Relaxed structures from a DFT study of the reaction Si3H8* → SiH3SiHSiH3* + H* on Si-terminated PtSi(011) (axes b < a < c) precovered with 15.8 Si per nm²

They can include metastable forms and reference structures, such as a clean host or a free molecule. Learned potentials proposed many of the starting structures, and made any amorphous part.

A slab (Pt48Si73), relaxed in rev-vdW-DF2 with the first 48 atoms held:
121
Lattice="13.2958 0 0 -5.9615 11.8844 0 0 0 30" pbc="T T F"
Si 6.135 1.099 6
Si 12.101 1.52 6
Si 1.321 4.07 6
Si 7.286 4.491 6
Si -3.494 7.041 6
Si 2.472 7.462 6
Si 4.988 10.012 6
Si -2.342 10.433 6
Pt 3.877 0.831 6.859
Pt 8.06 2.352 6.859
Pt -0.938 3.802 6.859
Pt 3.245 5.323 6.859
Pt 7.544 6.773 6.859
Pt -1.569 8.294 6.859
Pt 2.729 9.744 6.859
Pt 6.912 11.265 6.859
Pt 10.164 0.376 7.21
Pt 1.167 1.826 7.21
Pt 5.35 3.347 7.21
Pt 9.648 4.797 7.21
Pt 0.535 6.318 7.21
Pt 4.834 7.768 7.21
Pt -4.279 9.289 7.21
Pt 0.019 10.739 7.21
Si 7.906 0.108 8.069
Si 10.422 2.658 8.069
Si 3.091 3.079 8.069
Si 5.607 5.629 8.069
Si -1.723 6.051 8.069
Si 0.793 8.601 8.069
Si 6.758 9.022 8.069
Si -4.021 11.572 8.069
Si 4.608 0.151 9.099
Si 7.124 2.701 9.099
Si -0.206 3.122 9.099
Si 2.31 5.672 9.099
Si 8.275 6.093 9.099
Si -2.505 8.643 9.099
Si 3.461 9.065 9.099
Si 5.977 11.615 9.099
Pt 0.567 0.984 9.958
Pt 4.866 2.433 9.958
Pt 9.049 3.955 9.958
Pt 0.051 5.405 9.958
Pt 4.234 6.926 9.958
Pt 8.533 8.376 9.958
Pt -0.58 9.897 9.958
Pt 3.719 11.347 9.958
Pt 6.97 0.468 10.331
Pt 11.148 1.959 10.278
Pt 2.122 3.408 10.304
Pt 6.353 4.926 10.289
Pt -2.676 6.378 10.318
Pt 1.504 7.907 10.311
Pt -3.31 10.865 10.277
Pt 5.827 9.374 10.384
Si 2.898 1.281 11.059
Si -1.911 4.248 11.118
Si 4.101 4.649 11.104
Si 6.587 7.219 11.137
Si 1.766 10.207 11.107
Si 8.885 1.723 11.221
Si -0.755 7.648 11.179
Si 7.738 10.631 11.255
Si -0.358 1.247 12.239
Si 5.599 1.721 12.216
Si 0.721 4.636 12.198
Si 3.286 7.209 12.2
Si 9.284 7.577 12.196
Si -1.512 10.211 12.2
Si 4.431 10.544 12.211
Si 8.127 4.245 12.277
Pt 10.594 0.935 12.936
Pt 0.949 6.88 13.026
Pt -3.879 9.843 12.968
Pt 1.576 2.564 13.11
Pt 5.829 3.995 13.091
Pt 0.456 11.494 13.1
Pt 3.607 0.444 13.175
Pt 10.082 5.504 13.175
Pt 5.232 8.465 13.217
Pt -1.178 3.406 13.297
Pt 3.098 4.981 13.288
Pt 2.488 9.332 13.253
Pt 7.324 6.45 13.359
Pt -1.672 8.057 13.446
Pt 7.909 2.063 13.549
Pt 6.808 10.983 13.662
Si 3.887 2.744 14.056
Si -0.94 5.747 14.191
Si 4.96 6.188 14.188
Si 7.629 8.724 14.216
Si 2.761 11.668 14.172
Si 9.913 3.232 14.305
Si 0.249 9.33 14.254
Si 1.42 0.436 14.381
Si 11.309 0.287 15.332
Si -3.211 9.347 15.423
Si 1.256 6.375 15.493
Si -0.121 11.74 15.514
Si -2.488 11.56 15.633
Si 6.383 2.321 15.746
Si -1.152 2.483 15.668
Si 1.223 2.671 15.678
Si 6.502 4.866 15.697
Si 10.245 5.485 15.742
Si 4.553 8.362 15.67
Si 2.195 8.576 15.728
Si 2.837 4.705 15.834
Si 8.148 6.533 15.788
Si -1.326 8.174 16.079
Si 6.241 10.017 16.067
Si 8.588 1.83 16.221
Si 4.047 2.658 16.429
Si 3.307 11.464 16.471
Si 4.685 6.164 16.644
Si -0.847 5.941 16.726
Si 8.181 8.714 16.695
Si 10.273 3.391 16.846
Si 0.396 9.731 16.754
Si 2.355 1.109 17.163
